Simulation summary

Crystal & Symmetry & System & Theory & Remark & Result \\
\hline
third intermediate in the aqueous cleavage of the Si-N bond of Si(NH2)2(OH)-NHSiH3 (a cluster model of silicon nitride) by HF with HCl & - & 3 further explicit waters, etchant at 1 mol/L, its parts already together, associative path; at this point: adduct & B3LYP-D4/C-PCM & - & internuclear distance of the scissile Si–N bond to the leaving group 1.813 angstrom; new Si–F bond length 1.728 angstrom; entering group–reaction centre–leaving group bond angle 177 ° \\
gas-phase reaction Zn(acnac)2 → Zn(acnac) + acnac & - & acnac: 4-methylamino-3-penten-2-onato & r2SCAN-D4//PBE0-D3(BJ) & not checked against measurements & bond dissociation energy at 298 K (as an enthalpy) 393.8 kJ/mol \\
a-InGaZnO$_{4}$ model prepared by cooling at 270 K/ps & - & Ga atom (bonded to 4 O; 3.32 Å from the defect) at interstitial H (charge -1; as a hydroxyl; nearest metals In at 2.5 Å, In at 2.5 Å, In at 2.8 Å, Zn at 2.8 Å and In at 3.0 Å) & r²SCAN & such values missed their lab check; a learned potential made the glass; metals trap two of the electrons, and in HSE06 such forms are almost never as stable as charge +1 & ⁷¹Ga C_Q 12.4 MHz; η$_{Q}$ 0.44 \\
Ru (0001), bare & - & HfI4 adsorbed on a full inhibitor layer of aniline (bound by aniline → C6H6N* + ½ H2; 1.9 per nm²), less one molecule per cell,, surface cell area 1.57 nm², p = 10 Pa & transition-state theory on optB88-vdW//r2SCAN+rVV10 & not checked against measurements; with estimated vibrations & log10 of the equilibrium site occupancy (fraction of sites) by the intact molecule at 250 °C, neglecting reactions 0.0 \\
Al & Fm-3m & slip by 1/2[1-10] on (111) & PBEsol on r2SCAN geometries & not checked against measurements & unstable stacking-fault energy, relaxed only along the normal 358 mJ/m² \\
clean (001) facet of m-HfO$_{2}$ & - & etch step *HfBr2 + HBr(g) → *HfBr2-Br + H (on 1 O) (HBr splitting its H-Br bond; once the site has reacted with 2 HBr), lateral cell area of 1.06 nm² & rev-vdW-DF2//r2SCAN+rVV10 & not checked against measurements; other bonds change too; the product isn't quite the equation's; the surface is metastable, as it has a lower form & reaction energy relative to the separated reactants -1.18 eV \\
SiH* + * → H* + Si* on Rh(111), with * a surface site & - & - & r2SCAN+rVV10//rev-vdW-DF2 & not checked against measurements; the slab's lower magnetic state isn't used & ΔE$_{rxn}$ (species adsorbed separately) -0.17 eV \\
CH$_{3}$C adlayer on the Sc/Si-terminated ScSi(010) surface (c < a < b) & - & simulation cell of 1.16 nm² in the surface plane & rev-vdW-DF2 & - & Φ at 0.9 adsorbates per nm² 2.94 eV; mean net charge per adsorbate from Bader analysis, coverage 0.9 per nm² -1.72 e; Φ at 1.7 adsorbates per nm² 2.91 eV; mean net charge per adsorbate from Bader analysis, coverage 1.7 per nm² -1.67 e; Φ at 2.6 adsorbates per nm² 3.03 eV; mean net charge per adsorbate from Bader analysis, coverage 2.6 per nm² -1.66 e \\
Mo (110), bare & - & trimethoxy(phenyl)silane adsorbed, lateral cell area: 1.12 nm² & transition-state theory on optB88-vdW//r2SCAN+rVV10 & not checked against measurements; crowded by its periodic images & Arrhenius parameter E$_{a}$ of molecular desorption at 250 °C 3.84 eV; log10[k$_{des}$,mol (s⁻¹)] at 150 °C -24.6; log10[k$_{des}$,mol (s⁻¹)] at 250 °C -15.9; log10[k$_{des}$,mol (s⁻¹)] at 350 °C -9.9; log10[k$_{des}$,mol (s⁻¹)] at 450 °C -5.7 \\
the transition state of the gas-phase abstraction RhCl(CO)2 + CH3 → Rh(CO)2 + CH3Cl & - & doublet path & ωB97X-D3(BJ) & - & modulus of the imaginary frequency ω‡ 678 cm⁻¹; Rh–C distance for the extra bond between the two reactants 2.41 angstrom; Mayer bond order for the additional inter-reactant Rh-C bond 0.32; Hirshfeld partial charge summed over the first reactant's atoms -0.11 e; sum of atomic spin populations over the first reactant 0.79 \\
zinc-blende SiGe & - & C$_\text{i}$, an ordered alloy, charge +1, C2v symmetry, local vibrational mode: the 3rd highest of 4, mostly of atoms other than the defect's C & RPBE at r2SCAN's lattice & - & harmonic frequency calculated in the 64-atom host supercell with one k-point 433 cm⁻¹ \\
amorphous Si3N4 with 4.3 NH2 and 4.3 NH per nm² & - & reaction N-H* + HfCp2Cl2 → N-Hf(C5H5)2Cl* + HCl (HfCp2Cl2 = dichlorobis(cyclopentadienyl)hafnium) at a full inhibitor layer of acetic acid (bound by AcOH + NH2* → C2H3O2* + NH3; 4.3 per nm²), 1.16 nm² cell & ωB97M-V//r2SCAN+rVV10 & not checked against measurements; its edge-sharing tetrahedra may be unusually reactive; one patch of a glass that a learned potential made; the slab has a lower form & overall reaction energy, separated reactants to separated products 1.80 eV \\
amorphous Si$_{2}$N$_{2}$O surface terminated with 1.7 NH$_{2}$, 3.4 OH and 3.4 NH groups per nm² & - & reaction O-H* + Si2H6 → O-SiH3* + SiH4, surface cell area 1.18 nm², p = 10 Pa & transition-state theory on r2SCAN+rVV10 & this method missed its lab check on sticking probabilities; its edge-sharing tetrahedra may be unusually reactive; one patch of a glass that a learned potential made; the slab has a lower form; with estimated vibrations & log10 of the frequency factor for reaction of the adsorbed molecule in s⁻¹ at 250 °C 11.5; common logarithm of the forward reaction rate coefficient (per second, from the adsorbed state) at 250 °C -3.7 \\
surface reaction SiH$_{3}$Cl(ads) → SiH$_{3}$(ads) + Cl(ads) on Ni/Si-terminated NiSi(111) with 2.6 Si adatoms per nm² & - & simulation cell of 1.16 nm² in the surface plane & rev-vdW-DF2 & not checked against measurements & ΔE$_{rxn}$ (species adsorbed separately) -0.77 eV \\
(La, Ta) co-doped monoclinic HfO$_{2}$ (P21/c) with 12.5% La and 12.5% Ta on the cation sites & - & unstressed, disorder represented by a single Hf$_{24}$La$_{4}$Ta$_{4}$O$_{64}$ quasirandom cell & GGA-PBEsol & not checked against measurements; the polar phase is strongly distorted & energy relative to the polar orthorhombic Pca2_1 phase -17.2 meV per formula unit \\
the gas-phase ligand exchange In(CH3)3 + Zn(C2H5)2 → In(C2H5)(CH3)2 + Zn(C2H5)(CH3) & - & - & r2SCAN-D4//ωB97X-D3(BJ) & not checked against measurements & reaction enthalpy ΔH$_{r}$ (298 K) -4.6 kJ/mol \\
amorphous ternary oxide containing gallium and zinc in a mole ratio of 5 to 1 & - & O vacancy (charge +1; the missing O was bonded to 1 Ga and 2 Zn; nearest metals Ga at 1.9 Å, Zn at 2.3 Å, Zn at 2.5 Å, Ga at 3.3 Å and Ga at 3.5 Å) & HSE06 on r2SCAN geometries & not checked against measurements; a learned potential made the glass; this form is never the stable one in HSE06 & overall ESR hyperfine broadening from In, Ga and H nuclei (standard deviation σ) 98.9 mT; standard deviation of the complete electron paramagnetic resonance line shape from hyperfine coupling to all indium, gallium and hydrogen nuclei but the single largest contributor 3.6 mT; spin participation number divided by the number of atoms in the cell (N ≈ 170) 0.023 \\
4H-SiC & - & Ga$_\text{C}$, hexagonal C position in the 4H lattice, charge q = +2, 3 unpaired e⁻, free-carrier scattering omitted, defects at 1E20/cm3, directional avg. & r2SCAN + T-matrix and Boltzmann transport & this method missed its lab check on dopants that give free carriers; the defect's scattering is probably a little low; leaves out scattering by the defect's spin or reorientation & lattice thermal conductivity at 300 K with defect scattering from force-constant changes only 233 W/(m·K) \\
atomic cobalt adsorbed on Si-terminated CoSi$_{2}$(111) & - & - & RPBE//rev-vdW-DF2 & the same calculation in rev-vdW-DF2 missed its lab check & ΔE$_{f}$ (reference: Co(s)) -0.38 eV \\
clean ($\bar{1}$11) facet of m-HfO$_{2}$ & - & reaction Hf(CF3COO)3* + CF3COOH(g) → Hf(CF3COO)4* + H* (on O) at a top Hf atom (originally bonded to 6 O), lateral cell area of 1.31 nm² & ωB97M-V//r2SCAN+rVV10 & not checked against measurements; a state may be metastable & reaction energy of the ligand's uptake -1.16 eV \\
[CrF$_{2}$(H$_{2}$O)$_{4}$]+ (solvent: water) & - & six-coordinate octahedral, total spin 3/2 & B3LYP-D4/C-PCM with no outer waters & - & highest ν$_{harm}$ 3794 cm⁻¹ \\
reaction AlH2(Cp)* → AlH(Cp)* + H* on Al-terminated θ-CuAl2(001) & - & - & harmonic transition-state theory on rev-vdW-DF2 & this method missed its lab check on barriers; the saddle is mainly another motion than the bond's breaking & log10(k$_{f}$/s⁻¹) at 200 °C 7.5; log10(k$_{f}$/s⁻¹) at 300 °C 8.5; log10(k$_{f}$/s⁻¹) at 400 °C 9.3; 300 °C reverse rate constant per site at unit coverages, log10(k/s⁻¹) 9.5; log10 of the reactive sticking coefficient at 300 °C 0.0 \\
free-standing (001) slab of monoclinic (P21/c) ZrO$_{2}$ with 6 cation layers & - & surface substitution 3 O → 2 N, coverage 1 per 27 Å² on each side & r2SCAN+rVV10 & not checked against measurements & tensile surface stress along the 5.13 Å in-plane lattice vector (compression negative) -0.24 N/m; surface stress τ transverse to the 5.13 Å unit-cell edge (τ > 0 tensile) 4.90 N/m; absolute shear surface stress along the 5.13 Å lattice vector 4.27 N/m \\
solid Ru(C5H4Me)(CO)2I & - & molecular crystal, space group P-1, 2 formula units per primitive cell & r2SCAN-D4//rev-vdW-DF2 & the same calculation in rev-vdW-DF2 missed its lab check on differences between like compounds; melting and decomposition are ignored; this method overstates metal-organics' vapor pressures, on average over tenfold & log10(p$_{vap}$/Pa) at 25 °C -0.2; log10(p$_{vap}$/Pa) at 50 °C 1.0; log10(p$_{vap}$/Pa) at 100 °C 3.0; log10(p$_{vap}$/Pa) at 150 °C 4.5; temperature giving 1 Torr saturation vapor pressure over the solid 350 K \\